Task: estimate the harmonic transition-state theory on rev-vdW-DF2 result for AlCl3* dissociation to AlCl2* and Cl* on the Al/Co-terminated CoAl(110) surface at a preadsorbed Al coverage of 14.3 nm⁻² (0.91 nm² cell) (remark: this method missed its lab check on clean surfaces' barriers; may be too fast, as any rise to the separated fragments isn't counted).
Answer: log10 kf(200 °C) in s⁻¹ 11.2, log10 kf(300 °C) in s⁻¹ 11.5, log10 kf(400 °C) in s⁻¹ 11.7 and log₁₀ of the surface reaction probability per collision from the gas phase at 300 °C 0.0

Q: What does CCSD(T)//ωB97X-D3(BJ) give for the gas-phase conversion of Al(CH3)2(OH) to Al(CH3)(OH)2 via protonolysis by H2O with release of CH4 (remark: the same calculation in ωB97M-V missed its lab check on activation energies)?
A: The ΔH‡(298 K) relative to separated reactants on the singlet surface is -5.3 kJ/mol.